La2O3 [R-3]
functional: GGA-PBEsol
lowest zone-center optical phonon frequency (negative if imaginary): 97.26 1/cm
directionally averaged lattice thermal conductivity κ_L at 300 K: 5.211 W/mK
phonon thermal conductivity κ_ph in the plane normal to c at 300 K: 5.989 W/mK
lattice thermal conductivity in the c direction at 300 K: 3.655 W/mK
isotopically pure lattice thermal conductivity κ_pure at 300 K, averaged over x, y and z: 5.211 W/mK

AgMgPdZn [F-43m]
functional: MACE-MPA-0 (machine-learned potential)
lowest zone-center optical phonon frequency (negative if imaginary): 95.72 1/cm

Ti2Rh4SiGe [Cmmm]
functional: HISS
lowest zone-center optical phonon frequency (negative if imaginary): 36.06 1/cm

AgAlCd2Te4 [I-42m], pressure: 4.5 GPa
functional: GGA-PBEsol
lowest zone-center optical phonon frequency (negative if imaginary): 13.45 1/cm

HfZrZn [P63/mmc]
functional: GGA-PBEsol
lowest zone-center optical phonon frequency (negative if imaginary): 55.03 1/cm

La2Mn2O3Te2 [I4/mmm], -2.4% biaxial strain in the (100) plane
functional: GGA-PBEsol
lowest zone-center optical phonon frequency (negative if imaginary): 48.33 1/cm

ordered Ge0.25Si0.75 [R3m]
functional: r²SCAN
lowest zone-center optical phonon frequency (negative if imaginary): 76.40 1/cm

ZrPtPdZn [Imm2], on the lattice of ZrPtNiZn
functional: PET-OMat-S (machine-learned potential)
lowest zone-center optical phonon frequency (negative if imaginary): 96.86 1/cm

AlB2P3 [P3m1]
functional: DFT-LDA
lowest zone-center optical phonon frequency (negative if imaginary): 110.6 1/cm

Bi2OS2 [P4/nmm]
functional: HSE06+D3
lowest zone-center optical phonon frequency (negative if imaginary): 15.59 1/cm

Ir4N [Pm-3m], same cell size and shape as Co4N
functional: SevenNet-l3i5 (machine-learned potential)
lowest zone-center optical phonon frequency (negative if imaginary): -86.37 1/cm

SnTe4Tl2Zn2 [C2/m]
functional: GGA-PBEsol
lowest zone-center optical phonon frequency (negative if imaginary): 31.16 1/cm

AuNi5Sn6 [R-3], -2.25% (0001) biaxial strain
functional: SevenNet-l3i5 (machine-learned potential)
lowest zone-center optical phonon frequency (negative if imaginary): 48.70 1/cm

Co3Si [Pm-3m], +1.5% (111) biaxial strain
functional: HISS
lowest zone-center optical phonon frequency (negative if imaginary): 175.8 1/cm

AgBiSe3Sr [Cmcm]
functional: MACE-MPA-0 (machine-learned potential)
lowest zone-center optical phonon frequency (negative if imaginary): -31.52 1/cm

Ba3Bi2 [P-3m1], same cell size and shape as Sr3Bi2
functional: SevenNet-0 (machine-learned potential)
lowest zone-center optical phonon frequency (negative if imaginary): 39.77 1/cm

Hf2Ir6Pt3Zr [C2/m], (001) plane strained biaxially by +1.5%, remaining dimensions unchanged
functional: GGA-PBEsol
lowest zone-center optical phonon frequency (negative if imaginary): 86.30 1/cm

NiCu2Sn2 [P-6m2]
functional: r²SCAN
lowest zone-center optical phonon frequency (negative if imaginary): 87.06 1/cm

Bi3AsSe6 [R3m]
functional: SevenNet-0+D3(BJ) (machine-learned potential)
lowest zone-center optical phonon frequency (negative if imaginary): -46.01 1/cm

AgPtZn2 [P4/mmm]
functional: HSE
lowest zone-center optical phonon frequency (negative if imaginary): 66.86 1/cm

Hf2GaC [R3m]
functional: r²SCAN
lowest zone-center optical phonon frequency (negative if imaginary): 101.0 1/cm

AlSe [R-3m], on the lattice of AlTe
functional: DFT-LDA
lowest zone-center optical phonon frequency (negative if imaginary): 61.63 1/cm

CVZr2 [P-6m2]
functional: GGA-PBEsol
lowest zone-center optical phonon frequency (negative if imaginary): -98.69 1/cm

CoNi2Si3Zr3 [P-62m]
functional: GGA-PBEsol
lowest zone-center optical phonon frequency (negative if imaginary): 151.1 1/cm
ρ_ph(300 K) in the ab plane: 120.7 uOhm cm
phonon-induced electrical resistivity in the c direction at 300 K: 118.2 uOhm cm
electron-phonon coupling constant λ: 0.574
300 K electron mean free path: 2.837 nm